Computed values

4H-SiC in P6₃mc, tantalum-on-silicon substitution, 4H polytype, charge -1, spin 1, on the quasi-cubic site of Si, about C3v symmetry, nucleus: C with 3 Si at 1.83 to 1.84 Å and 1 Ta at 2.07 Å, 2.07 Å from the atom with the most spin, mean of 3 alike | r2SCAN on HSE06 geometries | net spin on the atom (in its Voronoi cell): 0.063 electrons